Computed values

MgMn2Cl6 (C2/m), sheet, 2 layers by DFT-LDA (remark: not the ground state) -> theoretical electronic band gap 1.90 eV
tetragonal Ni<sub>3</sub>Fe (P4/nmm), (100)-oriented surface, 3.7 Å film by r2SCAN+rVV10 -> magnetic moment 1.38 μ_B/atom
orthorhombic KCuO<sub>2</sub> (Cmcm), (100)-oriented surface, 11.2 Å film by HSE06 hybrid DFT -> theoretical minimum direct band gap 2.701 eV
rhombohedral Sc<sub>3</sub>IrO<sub>6</sub> (R-3), neutral Ir vacancy (site 2 of 2), 40-atom cell by r2SCAN meta-GGA (remark: doubtful: the run may have ended in a false, metastable or unconverged electronic or spin state) -> largest atomic spin magnetic moment 0.566 Bohr magnetons
tetragonal W<sub>2</sub>GaSi<sub>3</sub> (P4mm), neutral W vacancy (next to 4 Ga and 6 Si), 24-atom cell, from the pure elements by vdW-DF3-opt1 (remark: doubtful: it includes the strain energy of another functional's geometry) -> ΔE<sub>f</sub> 2.83 eV
tetragonal Ga<sub>4</sub>NAs<sub>2</sub>Sb (I-4), C substituting for N, 1 in 4 by r2SCAN meta-GGA -> substitutional energy 1.68 eV
tetragonal Sc<sub>3</sub>RhNi<sub>2</sub> (P4/mmm), (110)-oriented surface, 4.4 Å film by DFT-LDA (remark: doubtful) -> mean density of states in a window of roughly ±0.2 eV centred on E<sub>F</sub> 0.675 states/eV per atom
triclinic CuPbAsO<sub>4</sub> (P-1), neutral native O interstitial, 28-atom cell by HSE12 (remark: doubtful: a hybrid seldom loses a moment, so this one has probably kept a false state from its start) -> theoretical max. energy gap near E<sub>F</sub> 2.849 eV, theoretical E<sub>gap</sub> (HOMO-LUMO) 2.849 eV, net magnetic moment of the simulation cell (spin only) 0.000 Bohr magnetons, largest atomic spin magnetic moment 0.720 Bohr magnetons
stannite-type Cu<sub>2</sub>CoGeS<sub>4</sub>, B substituting for Ge, 1 in 4 by r2SCAN+rVV10 (remark: not the ground state; doubtful: it includes the strain energy of another functional's geometry) -> substitutional energy 0.28 eV
orthorhombic Y<sub>2</sub>Ni<sub>3</sub>MnGe<sub>4</sub> (C222), Pt substituting for Ni (4-fold site), 1 in 9 by r2SCAN+rVV10 (remark: not the ground state) -> mean density of states in a window of roughly ±0.4 eV centred on E<sub>F</sub> 0.439 states/eV per atom, DOS spin polarization near E<sub>F</sub> -0.78 %, net magnetic moment of the simulation cell (spin only) 11.05 Bohr magnetons, largest atomic spin magnetic moment 3.746 Bohr magnetons
Sr2Cu2Zn (Immm), (100) surface, 4.2 Å film by DFT-LDA -> theoretical electronic band gap 0.00 eV
AuSn3Sb2 (I4/mmm), neutral Au vacancy, 30-atom cell, from the pure elements by r2SCAN meta-GGA -> ΔE<sub>f</sub> 0.98 eV